Calculated properties

Task: estimate the PBE with spin-orbit coupling result for K2PbSnO3 (R3m).
Answer: spin splitting at the valence edge in PBE 32 meV, Rashba coefficient of the valence edge in PBE 0.76 eV Å, share of the valence edge's spins on one axis in PBE 50 %, spin splitting at the conduction edge in PBE 21 meV and Rashba coefficient of the conduction edge in PBE 0.59 eV Å